Calculated properties

At the HSEsol level, HfVSe3Te (No. 6) (ferromagnetic configuration) shows a net magnetic moment of 0.24 μB/atom.

At the TM level, SrCa5Pt3Li3 (Cm) (remark: doubtful: the average over energy may be far from the value at the Fermi level itself, and can even change the other way) shows a density of states within about 0.4 eV of the Fermi level of 0.547 states/eV per atom.

At the LDA level, CO2 (Pnma) (at 0.5 GPa) shows a hole mass (harmonic mean over directions) of 3.932 m_e.

According to r²SCAN, AuTaF6 (gold tantalum fluoride) (No. 132) (remark: doubtful) has a hole mass (harmonic mean over directions) of 2.427 m_e.